Al monomer on bare GaAs(110) / transition-state theory on rev-vdW-DF2 with r2SCAN+rVV10's prefactor (remark: the same calculation in r2SCAN+rVV10 missed its lab check on barriers) / k_hop per path along the easiest direction (T = 25 °C) 1.5e+09 s⁻¹ / k_hop per path along the easiest direction (T = 100 °C) 6.9e+09 s⁻¹ / k_hop per path along the easiest direction (T = 250 °C) 4.1e+10 s⁻¹ / k_hop per path along the easiest direction (T = 400 °C) 1.1e+11 s⁻¹
hydroxylated α-Al2O3(0001) termination with 15.3 μ-OH/nm², Ta atom (in Cl3Ta; bonded to 3 Cl, and to 3 O of the surface) of the adsorbed product of the step O-H* + O-TaCl4* → (O)2TaCl3* + HCl (earlier: TaCl5 binds at O-H and loses Cl as HCl), adsorbed at a surface density of 0.73 × 10¹⁴ per cm² / PBEsol ΔSCF on r2SCAN+rVV10 geometries (remark: not checked against measurements; the product may have lower forms; less sure for a transition metal in a compound) / Ta 4f7/2 binding energy shift relative to Ta bonded to 5 Cl in gas-phase TaCl5 -3.25 eV
oxidative attack by aqueous H2O2 on the Ge–H bond of the Ge model cluster GeH(GeH3)(OH)-H, stepwise oxidation mechanism, 3 additional explicit waters, etchant concentration 1 mol/L / ωB97M-V/C-PCM//B3LYP-D4 (remark: this method missed its lab check; the change with temperature is unreliable; ωB97M-V's barriers for Ge and SiGe are far above those from measured etch rates) / log10(k_Eyring/s⁻¹) per bond at 80 °C with 1 mol/L etchant -12.3
fluorite PtAl2(110) under a thin melt-quenched Al2O3 layer, 51×10¹⁴ atoms/cm² in the layer, 2-sample average, 148 Å² lateral cell / r2SCAN + Boltzmann transport (remark: this method missed its lab check on pure metals; a learned potential made the layer) / surface diffuseness 1 − p (0 = fully specular) 0.897 / resistivity size-effect coefficient per surface, Δρ × t, thick-film limit, average over current directions 13.04 μΩ cm nm / one surface's contribution to (ρ − ρ0)d in a thick film with current along [1-10] 12.50 μΩ cm nm / one surface's contribution to (ρ − ρ0)d in a thick film with current along [001] 13.58 μΩ cm nm